crystal  case  functional  remark  ¹⁷O NMR quadrupolar coupling parameter C_Q [MHz]
InGaZnO4 quenched into the amorphous state at 270 K ps⁻¹  O atom (bonded to 1 Ga and 3 Zn; 2.98 Å from the defect) at interstitial H (charge -1; as H on metal; nearest metals Zn at 1.7 Å, In at 1.8 Å, Zn at 2.9 Å, Ga at 3.2 Å and In at 3.4 Å)  LAK on r2SCAN geometries  such values missed their lab check; a learned potential made the glass; usually not the lowest form at this charge; includes a lasting rearrangement of the glass; the sign means little, as η is near 1  2.67